NiCp(NO) adsorbed on Ni/Si-terminated NiSi(111) precovered with 2.6 H per nm², in-plane cell area 1.16 nm² / optB88-vdW//rev-vdW-DF2 (remark: the same calculation in rev-vdW-DF2 missed its lab check on clean surfaces) / adsorption energy (negative values indicate binding): -2.37 eV / adsorption energy difference from the bare surface (positive if weaker): 0.49 eV
hydroxylated α-cristobalite SiO₂(101) (single silanols, 4.9 OH/nm²), C atom (bonded to 2 H, C and Al; C-C 1.54 Å, C-Al 1.97 Å) of intact adsorbed AlEt2Cl, adsorption density 0.61 nm⁻² / r²SCAN ΔSCF on r²SCAN+rVV10 geometries (remark: its lab check passed, but had no case like this) / C 1s core ionization energy (relative to the vacuum level of the surface with no adsorbate, calibrated using one experimental peak): 288.96 eV
fully OH-capped 4H-SiC(0001) surface, one OH per topmost Si, ordered monolayer of the silanetriol C6H7F9O3Si (O-H* + R-Si(OH)3 → O-Si(OH)2R* + H2O, R = 1H,1H,2H,2H-perfluorohexyl), Γ = 3.49 molecules nm⁻², 2/cell / BEEF-vdW on rev-vdW-DF2 geometries (remark: not checked against measurements; on the hexagonally stacked one of this polytype's two terraces; the silanes aren't cross-linked) / grafting energy per molecule from the vapour onto the ungrafted surface (favourable when negative): -0.61 eV
Si3N4 on the polar faces of GaN, N atom (bonded to 1 H at 1.02 Å and 3 Ga at 1.93 to 1.95 Å; bonded to the added H; 0.9 Å into the GaN from the interface at the N face (000-1) of GaN) at interstitial H (charge +1; 0.2 Å into the amorphous Si3N4 from the interface at the N face (000-1) of GaN) in a stack / HSE06 hybrid DFT (remark: one small model of the interface) / ground-state IAO charge of N: -0.83 e
HfH(NH₂)* fragmentation step giving HfH* + NH₂* on a HfN(100) slab with an Hf/N mixed termination / harmonic transition-state theory on rev-vdW-DF2 (remark: this method missed its lab check on barriers) / log10(k_f/s⁻¹) at 200 °C: -1.7 / log10(k_f/s⁻¹) at 300 °C: 0.8 / log10(k_f/s⁻¹) at 400 °C: 2.5 / lg(k_rev/s⁻¹) at 300 °C, site-normalised, unit coverages: 12.8
In-Ga-Zn oxide (amorphous, 1:4:1 metal atomic ratio), O atom (bonded to 1 In, 1 Ga and 1 Zn; 3.33 Å from the defect) at an O vacancy holding one H (charge -1; as H on metal; the missing O was bonded to 1 In, 1 Ga and 1 Zn; nearest metals Zn at 2.2 Å, Ga at 2.2 Å, In at 2.5 Å, Ga at 2.8 Å and Zn at 3.1 Å) / r2SCAN meta-GGA (remark: not checked against measurements; a learned potential made the glass; it may ionize in a larger cell; metals trap two of the electrons, and in HSE06 such forms are almost never as stable as charge +1; without the cell's charged background, about 0.2 eV higher per unit of positive charge; with the core hole its sign may differ) / O 1s binding energy shift in the initial-state approximation, relative to the O mean in the pristine film: -0.52 eV / ΔE_B(O 1s, initial state) with respect to the same site in the defect-free cell: -0.25 eV
In-Ga-Zn oxide (amorphous, 2:3:1 metal atomic ratio), O atom (bonded to 2 In and 1 Ga; 3.72 Å from the defect) at an O vacancy (charge +2; the missing O was bonded to 4 In; nearest metals In at 2.2 Å, In at 2.4 Å, In at 2.6 Å, Ga at 2.7 Å and In at 2.8 Å) / HSE06 on r²SCAN geometries (remark: such values missed their lab check; a learned potential made the glass) / ¹⁷O quadrupolar coupling constant C_Q: 5.97 MHz
reaction Ni(iPr-dad)2(g) + 2 SiH3CH3(g) → NiSi2(s) + 2 iPr-dad(g) + C2H2(g) + 5 H2(g), iPr-dad: 1,4-diisopropyl-1,4-diazabutadiene / r²SCAN+rVV10//rev-vdW-DF2 (remark: this method missed its lab check, putting depositions too far uphill) / reaction energy without zero-point or thermal corrections: 3.88 eV / free energy change of the reaction at 200 °C, 1 bar of each gas: 0.10 eV / free energy change of the reaction at 300 °C, 1 bar of each gas: -0.57 eV / free energy change of the reaction at 400 °C, 1 bar of each gas: -1.24 eV